Calculated properties

rhombohedral GeSb₂Te₄ [No. 166], under biaxial strain of +0.5% in the (101̄0) plane
functional: DFT (PBEsol)
length of lattice vector a: 4.231 Å
length of lattice vector c: 39.01 Å
density: 6.768 g/cm3
nearest-neighbor distance averaged over all atoms: 2.974 Å
distance from antimony to the closest atom in its first coordination shell: 3.004 Å
longest Sb bond length in the first coordination shell: 3.155 Å
experiment: unstrained GeSb2Te4 (stable, layered, R-3m): density = 6.467 g/cm³ (calculated from lattice parameters); unstrained GeSb2Te4 (trigonal, R-3m): a = 4.25, c = 41 Å

rhombohedral Cd₃Mg₄S₄Se₃ [No. 160], under biaxial strain of -2.4% in the (112̄0) plane
functional: PET-OMat-S (machine-learned potential)
atomic volume: 25.3 Å3/atom

KClF4 [I4/mcm]
functional: DFT (PBEsol)
remark: without LO-TO splitting
ω_max(Γ): 549 1/cm

tetragonal Ga₂AlP₃ [No. 119], at the lattice parameters of Ga₂AlAs₃
functional: HSE06@PBE
calculated bandgap energy: 1.69 eV

Cs2IBr [Fm-3m], +0.8% biaxial strain in the (001) plane
functional: DFT (PBEsol)
remark: without LO-TO splitting
ω_max(Γ): 69 1/cm

zinc-blende AlP [F-43m]
functional: GW (G0W0@PBEsol)
calculated bandgap energy: 2.37 eV
experiment: band gap = 2.45 eV (300 K, indirect)

SnZrSe2Te2, sheet, +2.4% biaxial strain in its plane
functional: DFT-LDA
work function: 5.96 eV

HfSnO4 [P2/c]
functional: DFT (PBEsol)
mean distance between the tin site and the 6 closest atoms: 2.076 Å

orthorhombic FeNiB₂ [No. 26], [010] axis strained uniaxially by -1.6%
functional: DFT (PBEsol)
longest B bond length in the first coordination shell: 2.161 Å
⟨ε⊥⟩: 0.531 %

monoclinic InGaAl₂P₄ [No. 6], Pm ordering, 62% unlike pairs
functional: PET-OMat-S (machine-learned potential)
atomic volume: 22.2 Å3/atom

InGaAlAs3 [P3m1]
functional: DFT (PBE)
remark: doubtful
shear modulus (VRH average): 30.48 GPa
Hill-averaged Young's modulus: 77.72 GPa
C11: 100.0 GPa
C12: 42.35 GPa
C13: 28.72 GPa
C33: 118.8 GPa

Bi₂InSbTe₆, 2D slab
functional: HSE03
calculated minimum direct band gap: 1.148 eV